Computed values

clean TiN(100), WOCl4 adsorbed on a full inhibitor layer of butanethiol (bound by BuSH → C4H9S* + ½ H2; 5.6 per nm²), less one molecule per cell,, surface cell area 1.78 nm² by optB88-vdW//r2SCAN+rVV10 (remark: not checked against measurements; it binds more strongly between the inhibitors; the adsorbed precursor is ionized, so this holds only at about one per cell; the reference layer relaxed to a lower form) => molecular adsorption energy (negative if bound) -1.05 eV
Cu(111) (clean surface), reaction C2H5S2* → C2H4S + SH* at a full inhibitor layer of 1,2-ethanedithiol (bound by ethanedithiol → C2H5S2* + ½ H2; 6.1 per nm²), surface cell area 1.48 nm² by transition-state theory on rev-vdW-DF2//r2SCAN+rVV10 (remark: r2SCAN+rVV10 missed its lab check on layers' densities and losses; its electronic state is in doubt; with estimated vibrations) => Arrhenius Ea,fwd at 250 °C 1.77 eV, log10 of the forward rate constant in s⁻¹ at 250 °C -3.8, log10 of the rate constant of the reverse reaction in s⁻¹ at 250 °C 5.1
aminated m-HfO2(001) (3.8 μ-NH2 and 3.8 μ-OH per nm²), MoOCl4 adsorbed, surface cell area 1.06 nm² by r2SCAN+rVV10 (remark: not checked against measurements; the slab has a lower form) => molecular adsorption energy (negative if bound) -1.33 eV
W(110) (clean surface), reaction MoOF4 → MoF4* + O* at a full inhibitor layer of butanethiol (bound by BuSH → C4H9S* + ½ H2; 6.1 per nm²), less one molecule per cell,, surface cell area 1.48 nm² by r2SCAN+rVV10 (remark: the reference layer relaxed to a lower form) => reacting Mo···O separation at the transition state 2.65 Å, reacting Mo···W separation at the transition state 3.10 Å, reacting O···W separation at the transition state 2.02 Å
Si(100)(2×1) saturated with one NH2/H pair per dimer (all NH2 on one side of the row), reaction Si-H* + MoCl5 → Si-Cl* + MoHCl4, surface cell area 1.18 nm² by HSE06-D3(BJ)//r2SCAN+rVV10 (remark: not checked against measurements) => energy of the adsorbed products relative to the separated reactants -1.21 eV, net reaction energy with reactants and products at infinite separation -0.47 eV, E_des of the gaseous product 0.74 eV
clean TiSi2(001) with the C54 structure, reaction [C4H7O]* + Hf(NMe2)4 → NMe2* + [C4H7O]Hf(NMe2)3* (Hf(NMe2)4 = tetrakis(dimethylamido)hafnium) at a full inhibitor layer of butanal (bound by butanal → C4H7O* + H*; 3.8 per nm²), lateral cell area 1.57 nm², under 10 Pa of gas by transition-state theory on rev-vdW-DF2//r2SCAN+rVV10 (remark: not checked against measurements; from a constrained structure, not a true saddle; other bonds change too; the product can fall back, so it assumes a further step that takes 1 s; the slab has a lower form; with estimated vibrations) => lg(r_net / s⁻¹) per site, competing pathways excluded, T = 150 °C -22.9, lg(r_net / s⁻¹) per site, competing pathways excluded, T = 250 °C -22.5, lg(r_net / s⁻¹) per site, competing pathways excluded, T = 350 °C -22.2
low-cristobalite SiO2(101) carrying 4.9 single (non-geminal) silanols per nm², methoxo(methyl)bis(methylcyclopentadienyl)hafnium adsorbed, surface cell area 1.63 nm² by optB88-vdW//r2SCAN+rVV10 (remark: not checked against measurements) => molecular adsorption energy (negative if bound) -1.31 eV
Mo(110) (clean surface), reaction MoF6 → MoF4* + F* + F* at a full inhibitor layer of pyridine (bound by pyridine → C5H4N* + ½ H2; 4.6 per nm²), surface cell area 1.54 nm² by r2SCAN+rVV10 (remark: not checked against measurements; the inhibitors move aside, over an unknown barrier; the top may be a constrained point on the way into the layer) => transition-state energy referenced to the reactants at infinite separation -1.60 eV